When orthorhombic NiCo₃Fe₃ (Fmm2, orthorhombic) is calculated with r2SCAN meta-GGA, the density of electronic states g(E) within roughly 0.2 eV on either side of the Fermi level is 0.688 states/eV per atom, the spin polarization P close to the Fermi level is -60.67 % and the largest atomic spin magnetic moment is 2.924 μB. We ran evGW0@r2SCAN on MgZn3STe3 (Amm2) (-1% uniaxial strain along [100]) and found that its calculated band gap is 1.76 eV. We ran r2SCAN meta-GGA on monoclinic Al₇P₆Sb (Cm, monoclinic) and found that its average distance from the Al site to its 4 nearest neighbors is 2.414 Å. We ran PET-OMat-S (machine-learned potential) on hexagonal MoMnP₂ (P6₃/mmc, hexagonal) and found that its compression modulus is 167 GPa. We ran DFT (PBEsol) on monoclinic PbMg₃SrN₄ (Cm, monoclinic) (+1.5% uniaxial strain parallel to [001]) and found that its CBM effective mass is 0.12 m_0. When C4H9N7 (P21/m) (at 8 GPa) is calculated with EV93 (remark: doubtful), the directionally averaged hole effective mass (harmonic mean) is 4.689 m_0. When trigonal PtSnZrSe₆ (P3m1, trigonal) (biaxial ε_∥ = +3%, (0001) plane) is calculated with HSE06+D3, the out-of-plane strain normal to (0001) is -3.059 %. When rhombohedral ordered AgAl₀.₅Ga₀.₅O₂ (R3̄m, rhombohedral) is calculated with DFT (PBEsol), the CBM effective mass is 0.40 m_0. We ran SevenNet-l3i5 (machine-learned potential) on trigonal ordered Al₀.₅Ga₀.₅N (P3̄m1, trigonal) and found that its mean atomic volume is 9.1 Å3/atom. We ran r2SCAN-L on monoclinic C₂H₆Zn (P2₁/c, monoclinic) (remark: doubtful: it includes the strain energy of another functional's geometry) and found that its ΔH_f is -0.12 eV atom⁻¹. When trigonal ordered Mg₀.₇₅Zn₀.₂₅Se₀.₂₅Te₀.₇₅ (P3m1, trigonal) is calculated with PET-OMat-S (machine-learned potential), the Hill shear modulus is 14.28 GPa, the VRH-averaged elastic modulus E is 38.09 GPa, the elastic stiffness c11 is 59.26 GPa, the elastic stiffness c12 is 30.95 GPa, the elastic stiffness c13 is 23.74 GPa and the elastic stiffness c33 is 67.68 GPa. When tetragonal Cu₂Ni₉Fe (P4/mmm, tetragonal) is calculated with DFT (PBEsol), the mean atomic volume is 10.6 Å3/atom. When trigonal LiGeBiTe₃ (P3m1, trigonal) is calculated with DFT-LDA, the directionally averaged hole effective mass (harmonic mean) is 0.264 m_0, the Hill shear modulus is 24.33 GPa, the VRH-averaged elastic modulus E is 60.94 GPa, the elastic stiffness c11 is 80.27 GPa and the elastic stiffness c12 is 22.51 GPa. We ran rVV10 on C3H6N2S (P21/c) (at 2 GPa) and found that its calculated min. direct gap is 3.324 eV. We ran r2SCAN meta-GGA on orthorhombic Al₃Co₃NbTi (Pmm2, orthorhombic) (remark: doubtful) and found that its net magnetization is 0.39 μ_B/atom. We ran HSE06 hybrid DFT on FeCo2Ni9 (P4/mmm) (remark: doubtful: the cells may be in different spin or electronic states, so their differences needn't come from the stated change) and found that its net magnetization is 1.18 μ_B/atom. When orthorhombic Mg₂Si₃ (Pnnm, orthorhombic) is calculated with HLE17 (remark: doubtful), the density of electronic states g(E) within roughly 0.2 eV on either side of the Fermi level is 0.464 states/eV per atom. When Sn2PSe2 (R-3m) is calculated with MS0, the density of electronic states g(E) within roughly 0.2 eV on either side of the Fermi level is 0.221 states/eV per atom. We ran DFT (PBEsol) on monoclinic Ga₄AgNiPt₂ (Pm, monoclinic) and found that its mean atomic volume is 15.1 Å3/atom. We ran r2SCAN meta-GGA on cubic AuPt₂ (Fd3̄m, cubic) and found that its mean atomic volume is 17.0 Å3/atom. We ran HSE06 hybrid DFT on rhombohedral AlGa₂Ni₄Lu (R3̄m, rhombohedral) and found that its mean atomic volume is 13.9 Å3/atom. We ran SCAN0 on monoclinic SrGe₃Te₄ (Pm, monoclinic) and found that its calculated min. direct gap is 1.649 eV and its median photon energy of the optical transitions is 3.688 eV. When InBPSb (P-4m2) is calculated with r2SCAN meta-GGA, the mean atomic volume is 20.9 Å3/atom. When tetragonal PtCo₈ (I4/mmm, tetragonal) (ε = +1% along [110], all other strain components zero) is calculated with DFT (PBEsol), the density of electronic states g(E) within roughly 0.2 eV on either side of the Fermi level is 1.087 states/eV per atom, the spin polarization P close to the Fermi level is -67.35 %, the largest atomic spin magnetic moment is 1.669 μB, the E_strain is 1.045 meV atom⁻¹ and the uniaxial tensile stress (negative in compression) is 3.316 GPa.